Crystal & Symmetry & System & Theory & Remark & Result & experiment \\
\hline
hexagonal close-packed palladium & - & -1% equibiaxial strain in (10-10) & PBEsol & - & lattice constant c 4.514 Å; density 12.19 g/cm³; mean distance to the nearest neighbour 2.692 Å; shortest distance from Pd to its first shell of neighbours 2.692 Å; longest distance from Pd to its first shell of neighbours 2.759 Å; strain normal to the (10-10) plane 1.316 % & unstrained Pd (Fm-3m): density 11.99 g/cm³ (initial density of shock-compression samples) \\
TaNbMoP3 & R3 & -1.6% biaxial strain in the (10-10) plane & PBEsol & - & lattice constant c 9.639 Å; density 8.651 g/cm³; mean distance to the nearest neighbour 2.464 Å; shortest distance from Ta to its first shell of neighbours 2.470 Å; longest distance from Ta to its first shell of neighbours 2.490 Å; strain normal to the (10-10) plane 1.597 % & - \\
tetragonal MnFeNi2 & I-4m2 & uniaxially strained by +1.5% along [100] & PBEsol & not the ground state; doubtful: the cells may be in different spin or electronic states, so their differences needn't come from the stated change & lattice constant c 7.320 Å; density 8.457 g/cm³; mean distance to the nearest neighbour 2.474 Å; shortest distance from Mn to its first shell of neighbours 2.474 Å; longest distance from Mn to its first shell of neighbours 2.542 Å; mean transverse strain 3.763 % & - \\
tetragonal Na2TaBiO6 & P4/mmm & uniaxially strained by +2% along [100] & PBE & - & lattice constant c 8.159 Å; density 6.388 g/cm³; mean distance to the nearest neighbour 2.172 Å; shortest distance from Bi to its first shell of neighbours 2.036 Å; longest distance from Bi to its first shell of neighbours 2.130 Å; mean transverse strain -0.200 % & - \\
tetragonal NbTiN2 & P4/mmm & +2% equibiaxial strain in (100) & PBEsol & - & lattice constant c 4.390 Å; density 6.870 g/cm³; mean distance to the nearest neighbour 2.156 Å; shortest distance from N to its first shell of neighbours 2.156 Å; longest distance from N to its first shell of neighbours 2.195 Å; strain normal to the (100) plane -1.310 % & - \\
trigonal MoWN2 & P3m1 & -1% equibiaxial strain in (10-10) & PBE & - & lattice constant c 22.72 Å; density 12.77 g/cm³; mean distance to the nearest neighbour 2.167 Å; shortest distance from N to its first shell of neighbours 2.160 Å; longest distance from N to its first shell of neighbours 2.192 Å; strain normal to the (10-10) plane 0.739 % & - \\
PtAuIn2Ge2 & R-3m & -1.6% uniaxial strain along [11-20] & PBE & - & lattice constant c 24.12 Å; density 9.646 g/cm³; mean distance to the nearest neighbour 2.719 Å; shortest distance from In to its first shell of neighbours 2.769 Å; longest distance from In to its first shell of neighbours 3.602 Å; mean transverse strain 0.761 % & - \\
rhombohedral Ba2Zr2Ti3O12 & R-3 & uniaxially strained by +1.5% along [11-20] & PBEsol & - & lattice constant c 28.28 Å; density 5.486 g/cm³; mean distance to the nearest neighbour 1.999 Å; shortest distance from O to its first shell of neighbours 1.855 Å; longest distance from O to its first shell of neighbours 2.169 Å; mean transverse strain -0.495 % & - \\
hexagonal WHfS2Te2 & P-6m2 & -1% equibiaxial strain in (0001) & rev-vdW-DF2 & doubtful & lattice constant c 13.17 Å & - \\
tetragonal Zn5Se4Te & I-4m2 & -2% equibiaxial strain in (100) & PBE & - & lattice constant c 28.46 Å; density 5.304 g/cm³; mean distance to the nearest neighbour 2.483 Å; shortest distance from Te to its first shell of neighbours 2.602 Å; longest distance from Te to its first shell of neighbours 2.615 Å; strain normal to the (100) plane 1.526 % & - \\
rhombohedral CsGa7 & R-3m & uniaxially strained by -4.5% along [1-100] & PBEsol & - & lattice constant c 28.95 Å; density 5.718 g/cm³; mean distance to the nearest neighbour 2.689 Å; longest distance from Ga to its first shell of neighbours 2.885 Å; mean transverse strain 1.355 % & unstrained CsGa7 (R-3m): a = 6.62, c = 29.045 Å \\
trigonal TaMoS4 & P-3m1 & -0.8% equibiaxial strain in (10-10) & PBE+D3(BJ) & - & lattice constant c 23.82 Å; density 6.295 g/cm³; mean distance to the nearest neighbour 2.427 Å; shortest distance from Mo to its first shell of neighbours 2.409 Å; longest distance from Mo to its first shell of neighbours 2.419 Å; strain normal to the (10-10) plane 0.272 % & - \\
InY2AlN4 & P-4m2 & +1% uniaxial strain along [100] & PBE & - & lattice constant c 8.655 Å; density 5.123 g/cm³; mean distance to the nearest neighbour 2.137 Å; shortest distance from Al to its first shell of neighbours 1.958 Å; longest distance from Al to its first shell of neighbours 1.975 Å; mean transverse strain -0.498 % & - \\
tetragonal MgSn5O6 & P4mm & - & rev-vdW-DF2 & doubtful & lattice constant c 14.37 Å & - \\
rhombohedral HgGaTe2 & R-3m & - & PBEsol & doubtful & lattice constant c 20.84 Å & - \\
hexagonal Mn3Ge & P63/mmc & +3.6% equibiaxial strain in (10-10) & PBE & - & lattice constant c 4.329 Å; density 7.832 g/cm³; mean distance to the nearest neighbour 2.464 Å; shortest distance from Ge to its first shell of neighbours 2.522 Å; longest distance from Ge to its first shell of neighbours 2.743 Å; strain normal to the (10-10) plane -2.963 % & unstrained Mn3Ge (hexagonal DO19, P63/mmc): a = 5.36, c = 4.32 Å \\